Simulation summary

formula & space group & case & functional & cell volume per atom [Å3/atom] \\
\hline
CdAs2 & I4122 & -1.6% uniaxial strain along [110] & PET-OMat-S (machine-learned potential) & 26.4 \\